crystal  space group  functional  energy above hull [meV/atom]  cohesive energy [eV/atom]  density [g/cm³]
monoclinic C₁₅H₁₀CsNO₅  #4  r²SCAN+rVV10  180  5.37  2.09
Cs2RuO3  P-62c  r²SCAN+rVV10  25  4.23  4.31